r2SCAN+rVV10 run on Mg_5 supported on single-layer h-BN, adsorbed without reacting with the surface (remark: this method missed its lab check; a larger cell may hold a lower, longer shape) finished: E(heaped or upright) − E(flat-lying) = -0.60 eV
r2SCAN+rVV10 run on pristine AlN(10-10), reaction Si2H6(g) → SiH3* + SiH3* (dissociative adsorption; SiH3 goes to the N atom and SiH3 to the Al atom) at two bonded surface atoms (bare Al and bare N), cell area 1.23 nm² (remark: its k-points omit Γ, so the gap may be too wide) finished: slab HOMO energy vs. vacuum before reaction = -5.84 eV, lowest unoccupied energy level of the starting slab with respect to vacuum = -2.42 eV
rev-vdW-DF2 on r2SCAN+rVV10 geometries run on glassy GeSe2, reaction Ge-Se + HCl → Ge-Cl + H-Se of one molecule with one Ge-Se bond, scission of a representative 2.35 Å bond, with 4 Se around the attacked germanium and 2 Ge subtending 107° at the leaving selenium (remark: not checked against measurements; a learned potential made the glass) finished: relative energy ΔE of the reactant complex (free gas + empty glass = 0) = 0.27 eV
RPBE//r2SCAN+rVV10 run on bare MgO(100), reaction WF6 → WF5* + F* (dissociative adsorption), 1.41 nm² cell (remark: r2SCAN+rVV10 missed its lab check on barriers) finished: surface reaction barrier from the adsorbed reactant, E_act = 0.82 eV, TS energy vs. separated reactants = 0.19 eV, activation energy for the back reaction = 1.97 eV
DFT-r2SCAN run on amorphous Ga-Zn mixed oxide with a molar Ga-to-Zn ratio of 1:2, Ga atom (neighbours O at 1.87, 1.89 and 1.91 Å; H at 1.52 Å; nearest metal Zn at 2.87 Å; 1.52 Å from the defect) at interstitial H (charge -1; as H on metal; nearest metals Ga at 1.5 Å, Ga at 2.6 Å, Zn at 2.9 Å, Zn at 3.0 Å and Ga at 3.1 Å) (remark: not checked against measurements; a learned potential made the glass; usually not the lowest form at this charge; includes a lasting rearrangement of the glass; without the cell's charged background, about 0.2 eV higher per unit of positive charge; with the core hole its sign may differ) finished: Ga 1s binding energy shift without final-state effects, relative to the Ga average in the defect-free film = -0.02 eV, initial-state chemical shift of the Ga 1s XPS binding energy from the same atom's defect-free value = -0.60 eV
HSE06 on r2SCAN geometries run on amorphous In-Ga-Zn oxide (In:Ga:Zn = 1:1:4), O atom (bonded to 4 Zn; 3.74 Å from the defect) at an O vacancy holding one H (charge +1; as H on metal; the missing O was bonded to 1 Ga and 2 Zn; nearest metals Ga at 1.8 Å, Zn at 2.1 Å, Zn at 2.8 Å, Zn at 3.2 Å and Zn at 3.3 Å) (remark: such values missed their lab check; a learned potential made the glass) finished: ¹⁷O quadrupole coupling C_Q (eQV_zz/h) = 3.13 MHz
ωB97M-V/SMD//B3LYP-D4 run on third intermediate in the aqueous oxidation of the Al-As bond of AlCl2(H2O)-AsH2 (a cluster model of AlAs) by H2O2, 3 further explicit waters, etchant at 1 mol/L, multistep oxidation; at this point: with the bond whole and a new group other than water on the metal finished: bond order (Wiberg) of the Al–As linkage to the departing fragment = 0.39, IAO charge on the central Al atom = 1.08 e, q_IAO(leaving As) = 0.27 e
r2SCAN + Kubo-Greenwood on PBEsol geometries run on VSi2 (P6222), randomly placed interstitial O atoms, 12.2 per 100 lattice sites, begun with parallel moments, atoms at rest, averaged over directions (remark: not checked against measurements; the true value may be far higher, owing to localization; the host has few or slow carriers, so it may be off severalfold; some moments ended antiparallel, which may not be the lowest order; the interstitials may not be on their most stable site; another site could change it twofold or more; this functional tends to overestimate metals' moments) finished: residual electrical resistivity of the up-spin subband alone (initial moments taken as spin up) = 920 μΩ·cm, spin-resolved residual resistivity for spin opposite to the starting magnetization = 660 μΩ·cm
BEEF-vdW on rev-vdW-DF2 geometries run on OH-terminated 4H-SiC(0001), one OH per outermost Si atom, ordered monolayer of the silanetriol C6H8O3Si (O-H* + R-Si(OH)3 → O-Si(OH)2R* + H2O, R = phenyl), coverage 4.07 molecules nm⁻², 2 per surface cell (remark: not checked against measurements; on the hexagonally stacked one of this polytype's two terraces; the silanes aren't cross-linked) finished: monolayer formation energy per molecule from the uncoated substrate and the vapor (negative values favorable) = 0.29 eV
DFT-HSE06 run on Si4O5N2 layer on the (001) surface of silicon, added F atom (bonded to 1 Si at 1.58 Å; 3.9 Å into the amorphous Si4O5N2 from the interface) at an O vacancy with added 2 F (charge 0; 1.5 Å into the amorphous Si4O5N2 from the interface) in a stack (remark: one small model of the interface) finished: ground-state intrinsic atomic orbital (IAO) charge on the fluorine atom = -0.54 e
DFT-r2SCAN run on In-Ga-Zn oxide (amorphous, 1:1:2 metal atomic ratio), Zn atom (bonded to 4 O; 2.80 Å from the defect) at interstitial H (charge +1; as a hydroxyl; nearest metals Zn at 2.4 Å, Zn at 2.4 Å, Zn at 2.5 Å, In at 2.7 Å and Zn at 2.8 Å) (remark: not checked against measurements; a learned potential made the glass; includes a lasting rearrangement of the glass; without the cell's charged background, about 0.2 eV higher per unit of positive charge; with the core hole its sign may differ) finished: Zn 1s binding energy shift without final-state effects, relative to the Zn average in the defect-free film = -0.30 eV, initial-state chemical shift of the Zn 1s XPS binding energy from the same atom's defect-free value = 0.10 eV
PBEsol on HSE06 geometries run on SiO2 on Si3N4, N dangling bond (backed by two Si) with Se in place of the N (charge +2; 5.3 Å into the amorphous Si3N4 from the interface; nearest its centre are Se at 0.0 Å, N at 1.9 Å and Si at 2.3 Å) in a stack (remark: atoms' shifts narrowly missed their lab check; one small model of the interface) finished: initial-state N 1s binding energy shift due to the defect, for a single atom 1.9 Å from the defect centre = 2.87 eV, initial-state Si 2p binding energy shift due to the defect, for a single atom 2.3 Å from the defect centre = 1.37 eV, initial-state N 1s binding energy shift due to the defect, for a single atom 2.6 Å from the defect centre = 2.13 eV, initial-state Si 2p binding energy shift due to the defect, for a single atom 2.7 Å from the defect centre = 1.70 eV, change in Si 2p binding energy on introducing the defect (initial-state model, single atom, lower in value of 2 kinds of site 3.1 Å from the defect centre) = 1.18 eV, defect-induced Si 2p core-level binding energy shift (initial-state approximation, single atom at 3.1 Å from the defect centre, higher-valued of 2 groups there) = 1.37 eV
DFT-r2SCAN run on orthorhombic Pmc2₁ MgZnO2 with Sb at 2.6×10²¹ cm⁻³ on 12.5% of Mg sites, ordered alloy, neutral dopant supercell, cell not relaxed after doping (undoped r2SCAN lattice), m site, no spin-orbit (remark: not checked against measurements; the host is distorted throughout the cell; another form is close in energy, and other methods may prefer it) finished: computed average position of the spin-minority impurity-derived gap band with respect to the valence band top = 0.75 eV, computed low-energy edge of the spin-minority impurity band (IB) in the forbidden gap, measured from the VB top = 0.46 eV, computed energy from the top of the valence band to the top of the minority-spin impurity band within the bandgap = 0.85 eV, occupation of the minority-spin impurity band in the band gap = 100 %, in-gap IB weight on Sb (minority spin, ↓) = 24 %, projection of the spin-down (minority) in-gap impurity band onto the atoms adjacent to Sb = 57 %
r2SCAN ΔSCF run on amorphous In-Ga mixed oxide with a molar In-to-Ga ratio of 2:1, In atom (with a share of the trapped electrons; neighbours O at 2.15, 2.26 and 2.31 Å; nearest metal Ga at 2.86 Å; 1.5 Å from the defect) at an O vacancy (charge 0; the missing O was bonded to 1 In and 2 Ga; nearest metals In at 1.5 Å, Ga at 1.9 Å, In at 3.2 Å, Ga at 3.2 Å and Ga at 3.4 Å) (remark: not checked against measurements; a learned potential made the glass; includes a lasting rearrangement of the glass) finished: In 3d chemical shift in binding energy, referenced to the average of all In sites in the defect-free film = -0.17 eV
DFT-HSE06 run on Ge4Se3S (P-1), Sb on Ge's site, an ordered alloy, on the 2i site with 1 S + 2 Se neighbours at a mean 2.53 Å, with the pure elements as reservoirs (remark: not checked against measurements) finished: formation energy with the Fermi level at midgap = 0.48 eV, ground-state defect charge for E_F − E_V = E_g/2 = 1 e, ΔE_f(q = +1) with the Fermi energy at the VBM = -0.25 eV, ΔE_f(q = -1) with the Fermi energy at the VBM = 2.05 eV
r2SCAN with HSE06 band edges + a polaron self-interaction correction run on α-Ga2O3 (R-3c, no. 167), point defect Li(Ga), at chemical potentials of 0 eV (Li) and 0 eV (Ga) with respect to the elemental reference phases (remark: not checked against measurements) finished: ΔE_f(q = -1) with the Fermi energy at the VBM = 5.49 eV
DFT-r2SCAN run on interstitial O in amorphous InGaZnO4 of low density (5.53 g/cm³), at a site where it rests at charge 0 as a peroxide ion, with O bonded to Ga at 1.94 Å, In at 2.19 Å, and O bonded to Ga at 2.02 Å, In at 2.14 Å, Fermi level at the conduction band minimum, against ½O2 (remark: a learned potential made the glass; not checked against measurements, and a related check on crystals missed; one site in one model) finished: defect formation energy E^f[X^q] for q = 0 = 0.71 eV, defect formation energy E^f[X^q] for q = -2 = -1.22 eV
rev-vdW-DF2 run on adsorbed N2H4 on a molybdenum (321) surface already covered with 1.2 ethylbenzene molecules per square nanometer, 1.67 nm² cell, PhEt: ethylbenzene (remark: this method missed its lab check on clean surfaces) finished: surface binding energy of the adsorbate, E_b (negative if bound) = -1.71 eV
r2SCAN+rVV10 run on (101) surface of α-cristobalite SiO2 with a single-silanol density of 4.9 nm⁻², etch step (*O)HfF3 + H2O(g) → *OH + HfF3(OH)(g) (H2O breaking the last Hf-O back bond; once the site has reacted with 2 HF; Hf in place of the reacting Si atom; the site also has a dative bond to *OH), cell area 1.63 nm² (remark: the reference surface relaxed to a lower form; the saddle covers only part of the step; charges from the smooth valence density) finished: Bader effective charge of the reacting Hf atom at the reaction's saddle point = 2.74 e, Bader effective charge of the reacting H atom at the reaction's saddle point = 0.68 e
DFT-r2SCAN run on cubic AsB (F-43m, no. 216), La(B)-V(B), most stable configuration on the diffusion path (remark: not checked against measurements) finished: V_rel (q = -3, E_F = VBM) = 29.4 Å³, V_rel (q = -3, E_F = CBM) = 32.7 Å³
harmonic transition-state theory on optB88-vdW//rev-vdW-DF2 run on Cl loss from SiHCl3* to give SiHCl2* and Cl* on the Si-terminated (112) facet of tetragonal-phase WSi2 already carrying 14.5 F adatoms per nm², supercell area of 1.24 nm² (remark: the same calculation in rev-vdW-DF2 missed its lab check on clean surfaces' barriers; the layer has a lower arrangement that the search missed; the surface itself rearranges; counts from the reactant's rearranged layer; the top may be too high, as its layer is in a higher form than the reactant's; may include a further rebuilding of the surface; only an estimate, as no saddle converged) finished: base-10 logarithm of the reaction probability per incident gas molecule at 300 °C, if not blocked by the layer = -17.9
r2SCAN on HSE06 geometries run on HfO2 (Pca21), Si on Hf's site next to interstitial H, charge 0, spin 1/2, about C1 symmetry, nucleus: O with 1 H at 1.00 Å and 3 Hf at 2.16 to 2.26 Å, 2.8 Å from the atom with the most spin (remark: this charge is never the stable one; the electron may be partly the host's own; in a test radical the isotropic part was over 25% off the all-electron value) finished: isotropic hyperfine parameter a for ¹⁷O = -68.8 MHz, ¹⁷O anisotropic hfi parameter (A∥ − a)/2 = -15.8 MHz
r2SCAN with HSE06 band edges run on rhombohedral BaTiO3 (R3m), Si on Ba's site (remark: a further charge may be stable) finished: maximum stable charge state, q_max = 2 e, lower limit of the stable charge states = 0.00 e
DFT-r2SCAN run on HfO2 (polar orthorhombic, No. 29) doped with Y and P on 3.12% and 3.12% of the cation sites respectively, cell and ions relaxed to zero stress, single Hf30YPO64 SQS cell (remark: not checked against measurements) finished: mean optical dielectric constant = 4.61
rev-vdW-DF2 run on surface reaction Ir(CH2CHCH2)3_ads → Ir(CH2CHCH2)2(CH2CHCH)_ads + H_ads on Ir(111) with 1.9 × 10¹⁴ cm⁻² of preadsorbed CH2CHCH2, supercell area of 1.61 nm² (remark: this method missed its lab check on clean surfaces' barriers; the clean surface was searched harder than the layer; it binds differently on the clean surface) finished: ΔΔE_TS (covered − clean, each vs. gas phase) = 0.82 eV
r2SCAN+rVV10 run on perovskite-type SrTiO3 in which barium replaces 4 of the strontium atoms in 8 formula units, one quasi-random cell, (111) film at 0% biaxial strain, space group Cc (remark: not checked against measurements; for one orientation of the dopants) finished: O-projected weight of the valence band edge = 0.99, Ti contribution to the conduction band minimum = 0.91, O contribution to the conduction band minimum = 0.06
HSE06 on r2SCAN geometries run on amorphous In-Ga mixed oxide with a molar In-to-Ga ratio of 1:5, In atom (bonded to 5 O at 2.07 to 2.30 Å), no defects, quench #3 (remark: such values missed their lab check, which had only other elements; a learned potential made the glass) finished: ¹¹⁵In quadrupolar coupling constant C_Q = 96 MHz
DD-PBE0 on HSE06 geometries run on AsGa, point defect Ti(Ga), charge 0, spin 1/2, about D2d symmetry, nucleus: Ti with 4 As at 2.51 to 2.52 Å, part of the defect and with the most spin (remark: transition-metal guests' couplings missed their lab check; much of the isotropic part may be the PAW potential's error; the orbital term is left out, and may be large) finished: ⁴⁷Ti Fermi contact term a_iso = 20.0 MHz
ωB97M-V/C-PCM//B3LYP-D4 run on ZrF3-NH2 + H2O reaction (aq, Zr–N cleavage, cluster model of oxidized Zr nitride surface), hydrolysis in pure water, 3 additional explicit water molecules (remark: this method missed its lab check; the change with temperature is unreliable; the metal has fewer neighbors than in many solids, so may react far more easily than its film; the metal may hold too few waters; ωB97M-V's barriers on metals are below measured ones) finished: log10 of the Eyring rate constant per bond (s⁻¹) in pure water at 80 °C = 5.4, log10 of the Eyring rate constant per bond (s⁻¹) in pure water at 160 °C = 6.7
LAK on r2SCAN geometries run on Mo-doped Zn2SnO4 (P4122) with 6.25% of the Sn sites substituted (7.7×10²⁰ cm⁻³), periodic dopants in charge state q = 0, undoped lattice parameters from r2SCAN, w/o SOC (remark: not checked against measurements) finished: v_doped/v_undoped (conduction band velocity, supercell folding corrected, at the filling level for one electron per dopant) = 0.98, spectral weight of the unfolded conduction band at the level corresponding to one electron per dopant = 97 %, molybdenum admixture in the conduction band at the level reached if each dopant gave one electron = 0.7 %, percentage contribution of the replaced atom to the undoped conduction band, at the level it would fill to if each dopant gave one electron = 1.4 %
RPBE on rescaled r2SCAN geometries run on CoSi2 (Fm-3m, no. 225), brittle cleavage along a (111) sheet of Fe solutes occupying Co lattice sites, C1 fluorite type, Fe density 2.05 nm⁻² (1/4 planar primitive cells), cell kept neutral, split between atomic planes 1.53 Å apart, Si as the outermost layer on each side (remark: not checked against measurements; may be of another magnetic state) finished: segregation energy per Fe atom from the bulk to the relaxed fracture surface (negative for an embrittler) = 0.01 eV, change in relaxed work of separation ΔW_sep/W_sep,0 relative to the pure crystal = 0.1 %, relaxed W_sep (total for the two surfaces) = 2.63 J/m^2
ωB97X-D3(BJ) run on gas-phase reaction SiF(OCH3)3 + CH3OH → Si(OCH3)4 + HF finished: entropy change from separated reactants to the transition state on the singlet potential energy surface at 298 K and 1 bar = -182.8 J/(mol K), ΔZPVE from the separated reactants to the singlet TS = 1.5 kJ/mol